We ran PBE on B<sub>6</sub>IrTa<sub>3</sub> (Pmm2, No. 25) and found that its volume is 9.8 Å^3/atom.
We ran r2SCAN on BaCaMgTe<sub>3</sub> (Cmcm, No. 63) and found that its volume is 35.0 Å^3/atom.
When Cs<sub>3</sub>H<sub>6</sub>NaRu (R-3m, No. 166) is calculated with r2SCAN, the total magnetic moment per atom is 0.00 Bohr magnetons per atom.
When Bi<sub>2</sub>O<sub>3</sub> (P4/nmm, No. 129) is calculated with HSE06+D3, the calculated direct gap E<sub>g</sub>^dir is 1.51 eV, the ρ is 9.68 g/cm3 and the signed distance to the hull of all other phases (positive above) is 118 meV per atom. In experiments on Bi2O3 (bismite, P21/c), the density is 9 g/cm³. In experiments on Bi2O3 (β, tetragonal, P-421c), the band gap is 2.58 eV.
We ran r2SCAN+U on NiO<sub>8</sub>RuSr<sub>4</sub> (Cmmm, No. 65) and found that its largest atomic magnetic moment is 1.54 μB and its energy gain of the FM state over the most stable alternative spin configuration is 3 meV per magnetic atom.
We ran DD-r2SCANH with spin-orbit coupling on YThTeBr5 (Pm) and found that its calculated band gap is 2.97 eV.
When AgAl(SeO4)2 (C2/m) is calculated with r2SCAN, the ΔH<sub>f</sub> is -1.17 eV per atom.
When MnV3O(OH)10·H2O (P1) is calculated with r2SCAN+U+rVV10, the largest atomic magnetic moment is 4.12 μB, the saturation magnetization is 0.54 T and the energy gain of the FM state over the most stable alternative spin configuration is 4 meV per magnetic atom.
We ran PBE on LiTiS2 (Fd-3m) and found that its ΔH<sub>f</sub> is -1.41 eV per atom.
We ran r2SCAN on Br<sub>3</sub>C<sub>8</sub>Gd<sub>8</sub> (Pmm2, No. 25) (remark: the magnetic order is undecided) and found that its largest atomic magnetic moment is 6.91 μB, its saturation magnetization is 0.00 T, its magnitude of the spin polarisation of the Fermi-level density of states is 0.0 % and its energy gain of the FM state over the most stable alternative spin configuration is -15 meV per magnetic atom.
When Sr2FeSb4 (C2) is calculated with r2SCAN, the volume is 30.5 Å^3/atom.
We ran DD-r2SCANH with spin-orbit coupling on SrBiO2I (Cmcm) and found that its excess of the smallest direct bandgap over the fundamental bandgap at the DD-r2SCANH level is 0.28 eV.
When Be2MnF6 (C2/c) is calculated with r2SCAN+U, the ρ is 2.91 g/cm3 and the signed distance to the hull of all other phases (positive above) is 18 meV per atom.
We ran DD-r2SCANH on AlBeF<sub>5</sub> (I-4, No. 82) and found that its excess of the smallest direct bandgap over the fundamental bandgap at the DD-r2SCANH level is 0.08 eV.
When CrO<sub>6</sub>SrTe (P312, No. 149) is calculated with r2SCAN, the calculated band gap is 0.74 eV.
When SiW (I4<sub>1</sub>/amd, No. 141) is calculated with PBE, the volume is 15.9 Å^3/atom.